Simulation summary

When orthorhombic As2 Ga2 In3 Sb3 [Imm2] is calculated with GGA-PBEsol, the computed HOMO-LUMO gap is 0.000 eV. We ran r2SCAN+SOC on neutral interstitial tin (Sn(i)) in tetragonal Ba2 La1 Pd4 Sn3 [P-4m2] (30-atom cell, μi = μi(pure element)) (remark: doubtful: it includes the strain energy of another functional's geometry) and found that its formation enthalpy is 1.10 eV. When indium-site silicon (Si(In)) in CuAu-type CuInS2 (on 1 of 8 sublattice sites) is calculated with GAM (remark: doubtful: it includes the strain energy of another functional's geometry), the substitutional energy is 1.15 eV. When hexagonal La3 Pt2 Rh1 Sn3 (10-10) [P-62m] (d_slab = 19.7 Å) is calculated with r2SCAN+SOC (remark: doubtful: it includes the strain energy of another functional's geometry), the surface energy σ is 1.17 J m⁻². When a neutral Zr vacancy (site 2 of 2) in ZrO2 [C2/m] (36-atom cell) is calculated with HSE (remark: doubtful: two programs disagree under PBEsol), the computed width of the largest electronic gap close to EF is 2.717 eV, the net spin magnetisation per cell is 4 Bohr magnetons and the maximum local spin moment is 0.862 Bohr magnetons. In the lab, undoped ZrO2 (phase not stated) shows a band gap of 5.8 eV. When a neutral scandium antisite on the bismuth site (Sc(Bi)) (site 2 of 2) in rhombohedral Bi2 Na1 O6 Sc1 [R3] (30-site supercell) is calculated with HSE, the computed width of the largest electronic gap close to EF is 2.183 eV and the computed HOMO-LUMO gap is 2.183 eV. We ran r²SCAN on silver-site magnesium (Mg(Ag)) (site 2 of 4) in trigonal Ag4 Cu5 [P3m1] (with 25% magnesium) and found that its a-axis lattice constant is 2.784 Å, its c lattice constant is 19.28 Å, its average distance from the impurity site to the 12 nearest atoms is 2.840 Å and its volumetric strain based on volume per atom is 1.058 %. We ran HSE06@PBE on monoclinic Ge1 Hf1 O4 [C2/c] and found that its computed width of the largest electronic gap close to EF is 6.256 eV and its computed HOMO-LUMO gap is 6.256 eV. We ran PET-OMat-S (machine-learned potential) on the (0001) surface of Co2Pt3Ni [P-3m1] (19.3 Å film) and found that its surface energy σ is 1.20 J m⁻². When hexagonal C2 P1 Ta4 Zn1 [P-6m2] is calculated with TM, the electronic density of states near the Fermi level (within about 0.4 eV) is 0.309 states/eV per atom. When monoclinic In2 Mn1 S2 Se2 [C2] is calculated with PBEsol+DMFT, the largest persistent d-electron local moment in the paramagnet is 4.772 Bohr magnetons and the max. instantaneous d moment is 4.797 Bohr magnetons. When a neutral nickel antisite on the platinum site (Ni(Pt)) in tetragonal Ni1 Pt1 W6 [P4/mmm] (32-site supercell) is calculated with GGA-PBEsol, the electronic density of states near the Fermi level (within about 0.4 eV) is 0.809 states/eV per atom.